* IrO2 (R-3m): MN12-L (remark: doubtful: the average over energy may be far from the value at the Fermi level itself, and can even change the other way) average DOS within approximately ±0.2 eV of the Fermi level 0.817 states/eV per atom